Calculated properties

According to vdW-DF3-opt2, a (11-20)-oriented hexagonal Sc$_{4}$InSnC$_{2}$ surface (P-6m2, no. 187) (5.0 Å thick layer) has a vacuum work function of 3.6 eV.
According to HISS, a (10-10) thin film of HfNbCSn (thickness ≈ 8 Å) has a vacuum work function of 3.9 eV.
According to DFT-LDA, a (001)-oriented orthorhombic Sc$_{5}$ZrRu$_{6}$ surface (Immm, no. 71) (20.2 Å thick layer) has a vacuum work function of 3.9 eV.
At the DFT-LDA level, a (10-10)-oriented D019 WIr$_{3}$ surface (19.0 Å thick layer) shows a vacuum work function of 5.1 eV.
According to vdW-DF2, a (100)-oriented tetragonal LaRuPdSi$_{2}$ surface (I-4m2, no. 119) (12.3 Å thick layer) has a vacuum work function of 3.9 eV.
At the vdW-DF-cx level, a (100)-oriented orthorhombic CaZn$_{2}$GaAl surface (Imm2, no. 44) (6.1 Å thick layer) shows a vacuum work function of 3.3 eV.
At the r²SCAN+rVV10+SOC level, a (110)-oriented tetragonal Hf$_{2}$RhZn surface (P4/mmm, no. 123) (7.0 Å thick layer) shows a vacuum work function of 4.3 eV.
According to DFT (r2SCAN), a (010) thin film of Au$_{4}$AgSn (slab thickness of about 13 Å, surface indexed in the ordered cell) has a vacuum work function of 4.9 eV.
At the DFT (PBEsol) level, a (0001)-oriented rhombohedral Ta$_{4}$Nb$_{3}$ surface (R-3m, no. 166) (13.2 Å thick layer) shows a vacuum work function of 4.0 eV.
At the DFT (r2SCAN) level, a (110) thin film of Ti$_{3}$Sn (thickness ≈ 10 Å) shows a vacuum work function of 4.6 eV.
At the DFT (PBEsol) level, a (010)-oriented monoclinic Ta$_{2}$W$_{2}$C$_{3}$Si surface (C2/m, no. 12) (4.6 Å thick layer) shows a vacuum work function of 4.6 eV.
At the DFT (r2SCAN) level, a (110)-oriented tetragonal Ti$_{4}$MnRh$_{3}$ surface (P4/mmm, no. 123) (8.4 Å thick layer) shows a vacuum work function of 4.4 eV.
According to v2-sregTM, a (110)-oriented cubic MgSc$_{2}$Ir surface (Fm-3m, no. 225) (9.4 Å thick layer) has a vacuum work function of 4.0 eV.
According to hybrid DFT (HSE06), a (101)-oriented tetragonal Ti$_{4}$MoIr$_{5}$ surface (P4/mmm, no. 123) (8.5 Å thick layer) has a vacuum work function of 3.8 eV.
At the hybrid DFT (HSE06) level, the (10-10) surface of Sc4IrCu2Zn (R-3m) (6.6 Å film) shows a vacuum work function of 3.4 eV.
At the DFT (PBEsol) level, a (11-20)-oriented trigonal ZrNb$_{3}$CN$_{3}$ surface (P3m1, no. 156) (4.6 Å thick layer) shows a vacuum work function of 3.9 eV.
According to DFT-LDA, a (110)-oriented tetragonal Ti$_{2}$CoGa surface (P4/mmm, no. 123) (7.8 Å thick layer) has a vacuum work function of 4.4 eV.
At the DFT (PBEsol) level, the (001) surface of Ba3Sr (Cmcm) (3.4 Å film) shows a vacuum work function of 2.3 eV.
According to hybrid DFT (HSE06), a (110)-oriented tetragonal MgScHfFe surface (P4mm, no. 99) (8.6 Å thick layer) has a vacuum work function of 3.8 eV.
According to optPBE-vdW, a (110)-oriented monoclinic Pd$_{8}$Zn$_{2}$Sb surface (C2/m, no. 12) (3.9 Å thick layer) has a vacuum work function of 4.9 eV.
According to DFT (PBEsol), a (11-20)-oriented rhombohedral La$_{2}$RhSe surface (R-3m, no. 166) (4.1 Å thick layer) has a vacuum work function of 2.9 eV.
According to WC, a (100)-oriented tetragonal La$_{4}$YSn$_{3}$ surface (I4/mcm, no. 140) (12.4 Å thick layer) has a vacuum work function of 2.5 eV.
According to DFT (PBEsol), a (10-10)-oriented hexagonal Pd$_{6}$Ge$_{2}$Sb surface (P-62m, no. 189) (6.2 Å thick layer) has a vacuum work function of 4.7 eV.
At the DFT-LDA level, a (001)-oriented monoclinic Nb$_{4}$Au surface (C2/m, no. 12) (21.7 Å thick layer) shows a vacuum work function of 3.6 eV.